DFT results

iPrOH adsorbed on bare θ-TaN(0001), ending in Ta (adsorbed as the whole molecule, 1.12 per square nanometre) was studied in vdW-DF2 (remark: the surface is metastable, as it has a lower form; at best metastable, as a reacted form is lower in r2SCAN+rVV10), where its shortest O_ads–Ta_surf bond distance equals 2.25 angstrom.